Task: estimate the ωB97M(2)//PBE0-D3(BJ) result for the gas-phase reaction ZnMe(NHEt) → ZnHMe + HN=CHMe (remark: not checked against measurements).
Answer: ΔH(298 K) of reaction 105.8 kJ mol⁻¹

Q: What does DD-PBE0 on HSE06 geometries give for a complex of silicon replacing zinc and a vacant zinc site (Si(Zn)–Va(Zn)) in wurtzite zinc oxide [P6_3mc] (charge +2, spin 1, about Cs symmetry, nucleus: O with 3 Zn at 1.88 to 1.92 Å, 3.44 Å from the atom with the most spin)?
A: The a_iso(¹⁷O) is -4.88 MHz, the ¹⁷O axial hyperfine parameter b with A∥ = a + 2b is -3.77 MHz, the oxygen-17 quadrupole coupling constant (QCC) is 2.58 MHz and the site spin magnetisation (Voronoi-cell integration) is 0.048 electrons.

Q: What does r2SCAN ΔSCF give for a Zn atom (neighbours O at 2.02 and 2.09 Å; H at 1.63 and 1.70 Å; nearest metal Ga at 3.08 Å; 1.54 Å from the defect) at an O vacancy holding two H (charge 0; as two H on metals; the missing O was bonded to 1 Ga and 2 Zn; nearest metals Zn at 1.5 Å, Zn at 2.7 Å, Zn at 2.8 Å, Zn at 3.5 Å and Ga at 3.5 Å) in amorphous InGaZnO4 (remark: not checked against measurements; a learned potential made the glass; the structure isn't a minimum in HSE06; includes a lasting rearrangement of the glass)?
A: The Zn 2p XPS binding energy shift vs. the mean over Zn atoms in the defect-free film is 0.48 eV.

Q: What does DFT (r2SCAN) give for hydrogen interstitial (H_i) in a-In-Ga-Zn-O with In:Ga:Zn = 1:3:6 (charge state +1, OH group bound to Ga (1.93 Å) and Zn (2.09 Å) through O, H···O distance to the next O 2.6 Å) (remark: a learned potential made the glass; this method's wavenumbers just missed their lab check)?
A: The harmonic O–H bond-stretching wavenumber is 3678 1/cm, the length of the O–H bond is 0.971 Å and the Bader charge of H is 0.59 e.

Task: estimate the transition-state theory on rev-vdW-DF2//r2SCAN+rVV10 result for the reaction O-H* + MoO2Cl2 → O-MoO2Cl* + HCl at a full inhibitor layer of trimethoxy(propyl)silane (bound by Si(nPr)(OMe)3 + H* → SiC5H13O2* + CH4O; 2.5 per nm²) on amorphous HfO2 with 6.7×10¹⁴ OH/cm² (at a gas pressure of 10 Pa, in a 1.19 nm² simulation cell) (remark: not checked against measurements; from a constrained structure, not a true saddle; one patch of a glass that a learned potential made; other bonds change too; with estimated vibrations).
Answer: log₁₀ of the net reaction rate per surface site (s⁻¹) at 250 °C, side reactions ignored -11.4, log₁₀ of the net reaction rate per surface site (s⁻¹) at 400 °C, side reactions ignored -9.0 and log₁₀ of the net reaction rate per surface site (s⁻¹) at 550 °C, side reactions ignored -7.5

Task: estimate the RPBE on r2SCAN geometries result for Ti at an Ta site in a-Ta50N32O18 (averaged over the different sites) (remark: not checked against measurements; a learned potential made the glass; sites were chosen for an easy hop of the host's atom).
Answer: vacancy binding energy, E_b, with a neighbouring Ta vacancy (positive if attractive) -0.03 eV, migration barrier into a neighboring Ta vacancy 1.03 eV and difference in vacancy-mediated diffusion activation energy from Ta self-diffusion, taken as barrier difference less vacancy binding energy -0.38 eV

Q: What does PBE0-D3(BJ) give for the gas-phase reaction TeMe(NEt2) → TeMe + NEt2?
A: The Te-N bond distance to the departing ligand in the reactant complex is 2.031 Å, the total Wiberg-Mayer bond order to the leaving ligand is 0.90, the relaxed force constant of the breaking bond is 235 N/m, the Bader charge of the leaving ligand in the reactant is -0.43 e and the bond snapping energy (electronic, unrelaxed fragments) is 204 kJ mol⁻¹.

Task: estimate the transition-state theory on optB88-vdW//r2SCAN+rVV10 result for the reaction Hf(NMe2)4 → Hf(NMe2)3* + NMe2* (Hf(NMe2)4 = tetrakis(dimethylamido)hafnium) at a full inhibitor layer of 1-hexyne (bound by BuCCH → C6H9* + ½ H2; 6.1 per nm²), less one molecule per cell, on Cu(111) (clean surface) (at a gas pressure of 10 Pa, in a 1.48 nm² simulation cell) (remark: not checked against measurements; a surface atom is drawn up, over an unknown barrier; from a constrained structure, not a true saddle; its electronic state is in doubt; the final products' energy is unknown; the inhibitors move aside, over an unknown barrier; with estimated vibrations).
Answer: log₁₀ of the net reaction rate per surface site (s⁻¹) at 150 °C, side reactions ignored -43.8, log₁₀ of the net reaction rate per surface site (s⁻¹) at 250 °C, side reactions ignored -36.5 and log₁₀ of the net reaction rate per surface site (s⁻¹) at 350 °C, side reactions ignored -31.5

Task: estimate the r2SCAN on r2SCAN+rVV10 geometries result for a C atom (bonded to H, O and 2 C) of intact adsorbed AlMe2(OiPr) on low-cristobalite SiO2 (101) facet terminated by single silanols at 4.9/nm² (surface concentration Γ = 0.61 nm⁻²).
Answer: ground-state QTAIM charge of C 0.52 e, final-state Bader charge of C, including the core-hole charge -0.58 e and screening electrons gained by the adsorbate with the core hole (Bader count, which overstates charge transfer) 0.07

Q: What does PBEsol on HSE06 geometries give for a complex of an interstitial fluorine atom and an interstitial fluorine atom (F(i)–F(i)) in bixbyite indium oxide (charge -1, spin 1/2, about C1 symmetry, nucleus: In with 6 O at 2.11 to 2.24 Å, 4.64 Å from the atom with the most spin) (remark: the sign means little, as η is near 1)?
A: The C_Q(¹¹⁵In) is -97.7 MHz.

Task: estimate the DFT (r2SCAN) result for the L12 Al3Sc(111) / about 5 Å of melt-quenched TaN / L12 Al3Sc(111) junction (lowest in energy of 3 small cells sampled, bottom-to-top listing, close-packed rows in parallel, both electrodes aligned) (remark: a learned potential made the glass; the film has reacted with the leads).
Answer: mean Bader net charge q of the Ta atoms in the interfacial layer 1.19 e and mean Bader net charge q of the N atoms in the interfacial layer -1.95 e

Q: What does RPBE ΔSCF on r2SCAN+rVV10 geometries give for a C atom (bonded to 3 H and B; C-B 1.61 Å; one of 2 alike) of intact adsorbed BMe3 on Ru(0001), with a quarter layer of O in hcp hollows (2×2) (coverage 0.99 per nm²) (remark: its lab check passed, but had no case like this)?
A: The C 1s core-level binding energy (CLBE, Fermi-level reference, aligned to one measured peak) is 282.59 eV.